Computed values

HISS predicts that Bi substituting for Sb in Sc2AsSb (P63/mmc) (1 in 8) (remark: doubtful) has a N(E) within ~0.4 eV of EF of 0.106 states/eV per atom.
r2SCAN+SOC predicts that C2N3Nb4W (P-6m2) has a N(E) within ~0.4 eV of EF of 0.313 states/eV per atom.
r2SCAN+D3(BJ)-ATM predicts that the neutral platinum vacancy (V_Pt) (site 2 of 4) in Pt9Ti2Zn (P4/mmm) (24 atoms per supercell) has a N(E) within ~0.4 eV of EF of 0.494 states/eV per atom.
PBEsol gives the neutral germanium vacancy (V_Ge) (site 8 of 8) in ordered Sn0.4375Si0.0625Ge0.5 (Cm) (48 atoms per supercell) (remark: doubtful: a label or description may not fit the structure that was computed) a N(E) within ~0.4 eV of EF of 0.176 states/eV per atom.
PBEsol gives magnesium substituting for scandium (Mg_Sc) in LaPSc (I4/mmm) (site fraction 1/10) a N(E) within ~0.4 eV of EF of 1.124 states/eV per atom.
r2SCAN+D3(BJ)-ATM gives ruthenium substituting for aluminum (Ru_Al) in D0c AlPt3 (site fraction 1/8) a N(E) within ~0.4 eV of EF of 0.596 states/eV per atom, a spin polarization near EF of 7.79 %, a cell spin magnetic moment of 4.423 μB and a maximum local spin moment of 2.358 μB.
HSE12s+SOC predicts that neutral gallium on the titanium site (Ga_Ti) (site 1 of 2) in GaSiTi6 (P-6m2) (24 atoms per supercell) has a N(E) within ~0.4 eV of EF of 0.565 states/eV per atom.
HSE06 predicts that magnesium substituting for titanium (Mg_Ti) (11-fold site) in GeSi2Ti6 (P31m) (site fraction 1/18) has a N(E) within ~0.4 eV of EF of 0.451 states/eV per atom.